Computed values

## rhombohedral AlIn3GaN5 (R3m, rhombohedral)
HISS results
mean atomic volume: 13.3 Å³ per atom

## monoclinic C2H12F6N6Ti (C2/m, monoclinic), P = 4 GPa
PET-OMat-S+D3(BJ) (machine-learned potential) results
mean atomic volume: 8.4 Å³ per atom